Computed values

- gallium aluminum indium nitride GaAlIn2N4 (Pmm2, No. 25): PBE+D3(BJ) formation energy -0.17 eV atom⁻¹
- WC-type tungsten mononitride: AM05 resistivity–mean free path product in the basal plane 5.450 10⁻¹⁶ Ω m², c-axis resistivity scaling figure of merit (ρ0λ) 4.794 10⁻¹⁶ Ω m²
- hcp cadmium metal (P6_3/mmc, No. 194), +0.75% [11-20] uniaxial strain: DFT-PBE (remark: without LO-TO splitting) highest phonon wavenumber at q = 0 (without LO–TO splitting) 122 cm⁻¹
- scandium gallium aluminum oxide Sc2GaAlO6 (Cm, No. 8): DFT-PBEsol a 12.07 Å, cell length b 3.160 Å, c lattice constant 5.772 Å, ρ 4.282 g/cm^3, average nearest-neighbour interatomic distance 1.897 Å, ∠(a, c) of the conventional cell 95.30 deg
- terbium nickel silicide Tb2Ni12Si7 (P-6, No. 174): DFT-PBE a 9.197 Å, c lattice constant 3.685 Å
- barium zirconium tin oxide Ba3ZrSn2O9 (P4/mmm, No. 123), -0.5% [001] uniaxial strain: DFT-PBEsol atomic volume 14.3 Å³/atom
- SnMg2GeO6 (R3, No. 146), -1% equibiaxial strain in (11-20): PBE+D3(BJ) electron effective mass 0.32 mₑ
- Hf3Al3C5 (P63/mmc): DFT-r2SCAN density of electronic states g(E) within roughly 0.4 eV on either side of the Fermi level 0.076 states/eV per atom